Simulation summary

Within PBE0-D3(BJ), the gas-phase reaction Te(vinyl)Cl → TeCl + vinyl is found to have a Te-C distance to the leaving ligand in the reactant of 2.083 Å, a total Wiberg-Mayer bond order to the leaving ligand of 1.01, a relaxed force constant of the bond that breaks of 236 N/m, a Bader charge on the leaving ligand in the reactant of -0.27 e and an electronic dissociation energy to unrelaxed fragments of 301 kJ/mol.